Computed values

an extra N atom in amorphous W64B20N16, in one cell, at the most stable site, with nearby atoms W 2.04, W 2.08, W 2.08, W 2.26, W 2.32 Å away by r²SCAN (remark: a most stable site has a host atom moved to another place, and a lower one may have been missed; a learned potential made the glass) → lowest of the three N vibrational frequencies with host atoms fixed 361 cm^-1, vibrational wavenumber of N in the frozen host (intermediate of three modes) 544 cm^-1, N vibrational frequency (frozen host, highest of three modes) 647 cm^-1